Formula  Symmetry  Case  Theory  Surface energy [J/m²]
tetragonal Hf$_{2}$ZrN$_{4}$(312) surface  I-42d  -  DFT-r2SCAN  2.07
tetragonal IrPt$_{3}$Si$_{2}$(110) surface  I-42d  -  DFT-r2SCAN  1.99
FeRh  P4/nmm  (110) surface  DFT-r2SCAN  2.23
2H-CuAlO2  P63/mmc  (10-10) surface  DFT-r2SCAN  1.15
rhombohedral TaV$_{2}$C$_{2}$(01-15) surface  R-3m  -  DFT-r2SCAN  2.05
orthorhombic Hf$_{3}$ZrO$_{6}$(201) surface  Cmm2  -  DFT (LDA)  1.86
LiCu4O8  C2/m  (010) surface  DFT-r2SCAN  0.20
ZrOsB  P-62m  (20-21) surface  DFT-r2SCAN  2.90